Calculated properties

1. Tl4PbPu3O12 (space group Im-3m, #229): r2SCAN+U ΔEf -1.96 eV atom⁻¹